| Formula | Case | Theory | Remark | Kinetic energy of the target slab 18.4 fs into the simulation [eV] | Kinetic energy of the target slab 19 fs into the simulation [eV] | Kinetic energy of the target slab 39.3 fs into the simulation [eV] | Kinetic energy of the target slab 71.4 fs into the simulation [eV] | Kinetic energy of the target slab 163.8 fs into the simulation [eV] | Kinetic energy of the target slab 286.3 fs into the simulation [eV] |
|---|---|---|---|---|---|---|---|---|---|
| bare silicon (100) with p(2×2) dimer buckling | one impact of a neutral 25 eV C atom, incident along the normal, on a line that passes 1.79 Å from Si at the top and 0.84 Å from Si 1.4 Å below the top, slab at 0 K, depths below the host's highest atom, negative above it | r2SCAN molecular dynamics | one trajectory, not a mean | 2.06 | 3.49 | 11.10 | 12.93 | 7.47 | 7.77 |